Task: estimate the r2SCAN result for the C-O pair (C off-centre on a vacant Ni site and O off-centre on a vacant Ni site) in NiAl (Pm-3m) (CsCl type structure, 108-site supercell, 5.20 Å apart, on lattice sites 4.96 Å apart, sharing no host neighbours, C beside 1 Ni and 4 Al, O beside 4 Al and 1 Ni).
Answer: d_min(O-Al) 1.96 Å and distance of the oxygen atom from its nominal lattice position 1.17 Å